First-principles data

| formula | symmetry | method | result |
|---|---|---|---|
| iron indium titanium oxide FeIn3Ti2O10 | P21 | r²SCAN+U shifted to the HSE06 gap | RI (long-wavelength limit) 2.20; electronic part of the relative permittivity (εel) 4.82; n(589 nm) 2.28; zero-frequency electronic birefringence Δn(0) 0.134; Δn(589 nm) 0.142; V-number 20 |
| Cr(Se2O5)(HSeO3) | P21/c | r²SCAN+U shifted to the HSE06 gap | RI (long-wavelength limit) 1.86; electronic part of the relative permittivity (εel) 3.47; n(589 nm) 1.90; zero-frequency electronic birefringence Δn(0) 0.082; Δn(589 nm) 0.092; V-number 34 |
| TlV2O4(IO3)3 | Ima2 | r²SCAN shifted to the HSE06 gap | RI (long-wavelength limit) 2.23; electronic part of the relative permittivity (εel) 4.97; n(589 nm) 2.37; zero-frequency electronic birefringence Δn(0) 0.270; Δn(589 nm) 0.385; V-number 9.6 |
| rubidium cobalt palladium bromide RbCo2PdBr8 | P-1 | r²SCAN+U+rVV10 shifted to the HSE06 gap | RI (long-wavelength limit) 2.37; electronic part of the relative permittivity (εel) 5.63; n(589 nm) 2.43; zero-frequency electronic birefringence Δn(0) 0.159; Δn(589 nm) 0.452; direct absorption onset at α = 1 μm⁻¹ 1.16 eV |
| NaFe2Mo2O8(OH)·H2O | Cm | r²SCAN+U shifted to the HSE06 gap | RI (long-wavelength limit) 2.00; electronic part of the relative permittivity (εel) 3.99; n(589 nm) 2.08; zero-frequency electronic birefringence Δn(0) 0.098; Δn(589 nm) 0.112; direct absorption onset at α = 1 μm⁻¹ 2.86 eV |
| Ca3ZnON2 | P4/mmm | r²SCAN shifted to the HSE06 gap | RI (long-wavelength limit) 2.25; electronic part of the relative permittivity (εel) 5.06; n(589 nm) 2.42; zero-frequency electronic birefringence Δn(0) 0.394; Δn(589 nm) 0.546; direct absorption onset at α = 1 μm⁻¹ 2.82 eV |
| Y2FeSbO7 | Imma | r²SCAN+U shifted to the HSE06 gap | RI (long-wavelength limit) 2.01; electronic part of the relative permittivity (εel) 4.05; n(589 nm) 2.06; zero-frequency electronic birefringence Δn(0) 0.061; Δn(589 nm) 0.077; V-number 27 |
| barium strontium lead sulfide Ba2SrPbS4 | Imma | r²SCAN+rVV10 shifted to the HSE06 gap | RI (long-wavelength limit) 2.36; electronic part of the relative permittivity (εel) 5.55; n(589 nm) 2.51; zero-frequency electronic birefringence Δn(0) 0.024; Δn(589 nm) 0.035; V-number 12 |
| C15H14ClN5O4 | C2/c | r²SCAN+rVV10 shifted to the HSE06 gap | RI (long-wavelength limit) 1.86; electronic part of the relative permittivity (εel) 3.46; n(589 nm) 1.95; zero-frequency electronic birefringence Δn(0) 0.498; Δn(589 nm) 0.599; V-number 12 |
| Ba4AgSb3O12 | Im-3m | r²SCAN shifted to the HSE06 gap | RI (long-wavelength limit) 2.15; electronic part of the relative permittivity (εel) 4.64; n(589 nm) 2.26; direct absorption onset at α = 1 μm⁻¹ 1.63 eV; calculated E_onset − Eg 0.38 eV; direct absorption onset at α = 10 μm⁻¹ 3.23 eV |
| ordered Hg0.5Cd0.5S | P3m1 | r²SCAN+rVV10 shifted to the HSE06 gap | RI (long-wavelength limit) 2.57; electronic part of the relative permittivity (εel) 6.59; n(589 nm) 2.64; zero-frequency electronic birefringence Δn(0) 0.034; Δn(589 nm) 0.020; direct absorption onset at α = 1 μm⁻¹ 1.20 eV |
| Pb7Br2F12 | P-6 | r²SCAN shifted to the HSE06 gap+SOC | RI (long-wavelength limit) 2.01; electronic part of the relative permittivity (εel) 4.05; n(589 nm) 2.07; zero-frequency electronic birefringence Δn(0) 0.040; Δn(589 nm) 0.047; V-number 24 |
| Sn3(PO4)2 | P21/c | r²SCAN shifted to the HSE06 gap | RI (long-wavelength limit) 1.83; electronic part of the relative permittivity (εel) 3.35; n(589 nm) 1.88; zero-frequency electronic birefringence Δn(0) 0.048; Δn(589 nm) 0.058; V-number 24 |
| FrCa(CO3)F | P-62m | r²SCAN shifted to the HSE06 gap | RI (long-wavelength limit) 1.62; electronic part of the relative permittivity (εel) 2.62; n(589 nm) 1.63; zero-frequency electronic birefringence Δn(0) 0.098; Δn(589 nm) 0.103; V-number 67 |
| Ba3SiO5 (tribarium silicate) | I4/mcm | r²SCAN shifted to the HSE06 gap | RI (long-wavelength limit) 1.84; electronic part of the relative permittivity (εel) 3.40; n(589 nm) 1.87; zero-frequency electronic birefringence Δn(0) 0.009; Δn(589 nm) 0.010; V-number 47 |
| OsC4O4Cl2 (tetracarbonyldichloroosmium(II)) | P42/mnm | r²SCAN+rVV10 shifted to the HSE06 gap | RI (long-wavelength limit) 1.88; electronic part of the relative permittivity (εel) 3.54; n(589 nm) 1.94; zero-frequency electronic birefringence Δn(0) 0.094; Δn(589 nm) 0.105; V-number 21 |
| cesium lithium lanthanum fluoride Cs2LiLaF6 | Fm-3m | r²SCAN shifted to the HSE06 gap | RI (long-wavelength limit) 1.52; electronic part of the relative permittivity (εel) 2.31; n(589 nm) 1.53; V-number 93; direct absorption onset at α = 1 μm⁻¹ 9.62 eV; calculated E_onset − Eg 0.43 eV |
| scandium hafnium oxide Sc4Hf3O12 | P1 | r²SCAN shifted to the HSE06 gap | RI (long-wavelength limit) 2.03; electronic part of the relative permittivity (εel) 4.12; n(589 nm) 2.06; zero-frequency electronic birefringence Δn(0) 0.026; Δn(589 nm) 0.028; V-number 45 |
| barium bismuth sulfide Ba4Bi2S | I4/mmm | r²SCAN+rVV10 shifted to the HSE06 gap | RI (long-wavelength limit) 3.08; electronic part of the relative permittivity (εel) 9.48; n(589 nm) 3.29; zero-frequency electronic birefringence Δn(0) 0.181; Δn(589 nm) 0.258; direct absorption onset at α = 1 μm⁻¹ 1.17 eV |
| lithium copper antimonide Li2CuSb | F-43m | r²SCAN shifted to the HSE06 gap | RI (long-wavelength limit) 3.64; electronic part of the relative permittivity (εel) 13.2; n(589 nm) 5.12; direct absorption onset at α = 1 μm⁻¹ 1.89 eV; calculated E_onset − Eg 0.95 eV; direct absorption onset at α = 10 μm⁻¹ 2.06 eV |
| In4IBr3 | Cmmm | r²SCAN+rVV10 shifted to the HSE06 gap | RI (long-wavelength limit) 2.55; electronic part of the relative permittivity (εel) 6.51; n(589 nm) 2.89; zero-frequency electronic birefringence Δn(0) 0.008; Δn(589 nm) 0.014; direct absorption onset at α = 1 μm⁻¹ 1.58 eV |
| potassium indium plutonium oxide K2InPu3O12 | C2 | r²SCAN shifted to the HSE06 gap | RI (long-wavelength limit) 2.15; electronic part of the relative permittivity (εel) 4.62; n(589 nm) 2.55; zero-frequency electronic birefringence Δn(0) 0.206; Δn(589 nm) 0.841; direct absorption onset at α = 1 μm⁻¹ 2.18 eV |
| cesium strontium vanadium chloride Cs2SrVCl6 | Fm-3m | r²SCAN+U+rVV10 shifted to the HSE06 gap | RI (long-wavelength limit) 1.70; electronic part of the relative permittivity (εel) 2.88; n(589 nm) 1.72; V-number 46; direct absorption onset at α = 1 μm⁻¹ 5.27 eV; calculated E_onset − Eg 0.96 eV |
| rubidium magnesium cadmium fluoride Rb3MgCd2F9 | P-3m1 | r²SCAN shifted to the HSE06 gap | RI (long-wavelength limit) 1.49; electronic part of the relative permittivity (εel) 2.21; n(589 nm) 1.50; zero-frequency electronic birefringence Δn(0) 0.001; Δn(589 nm) 0.001; V-number 88 |